Calculated properties

Within r2SCAN+SOC, cubic lanthanum trihydride is found to have a spin splitting of the valence band of 0.00 meV, a valence-band spin-splitting strength α_v of 0.00 eV Å, a spin-orbit-induced spin splitting in the conduction band of 0.00 meV and a spin-splitting parameter α of the conduction band of 0.00 eV Å.
Within r2SCAN+rVV10, C4H10N2O2 (space group Pnma, no. 62) is found to have a shortest H–N distance of 1.03 Å, a shortest C–H distance of 1.09 Å, a shortest C–O distance of 1.26 Å and a shortest C–N distance of 1.32 Å.
Zr6NiSn2H10 (space group P-62c, no. 190) was studied in r²SCAN, where its average interband contribution to Im(ε) in the 800–2500 nm range equals 41.
Within r2SCAN+rVV10, La5SnSe4 (space group I4/m, no. 87) is found to have an unscreened Drude plasma frequency ħω_p of 3.86 eV, a minimum principal-axis bare plasma energy ħω_p,min of 3.69 eV, a lowest plasmon frequency of 11.67 eV, a total solar absorptance of an opaque surface of 59 %, a T_vis of a 10 nm film of 54 % and an energy width ΔE of the hyperbolic window of 0.00 eV.
Zr2Ti3Co4 (space group P21/c, no. 14) was studied in r²SCAN, where its zz component of the Zr electric-field-gradient tensor in its principal axis system equals 3.18 ×10²¹ V/m², its Zr-site field-gradient asymmetry parameter equals 0.35, its magnitude of C_Q(Zr) equals 13.5 MHz and its highest Zr NQR frequency equals 3.97 MHz.
Zr3Ga (space group I4/mmm, no. 139) was studied in r²SCAN, where its zz component of the Ga electric-field-gradient tensor in its principal axis system equals 1.86 ×10²¹ V/m², its Ga-site field-gradient asymmetry parameter equals 0.00, its magnitude of C_Q(Ga) equals 7.70 MHz and its highest Ga NQR frequency equals 3.85 MHz.
Within r²SCAN, SrAgAlSn2 (space group I-4m2, no. 119) is found to have an E_f of -0.31 eV/atom.
DyGa (space group Cmcm) was studied in r²SCAN, where its E_f equals -0.75 eV/atom.
Within r²SCAN, TaNb2V (space group P4/mmm, no. 123) is found to have an unscreened Drude plasma frequency ħω_p of 5.26 eV, a minimum principal-axis bare plasma energy ħω_p,min of 4.53 eV, a lowest plasmon frequency of 20.32 eV, a −ε_1/ε_2 at 633 nm of 0.11, a total solar absorptance of an opaque surface of 34 % and a T_vis of a 10 nm film of 20 %.
TiGeSe3 (space group P-1) was studied in r2SCAN+rVV10, where its E_f equals -0.81 eV/atom.
La2YCoSn (space group P4/mmm, no. 123) was studied in r²SCAN, where its λ_dip (reflectance) equals 450 nm and its reflectance R(λ_dip) equals 46 %.
Within r2SCAN+rVV10, SrLaCuSe3 (space group P21/m, no. 11) is found to have an E_f of -1.80 eV/atom.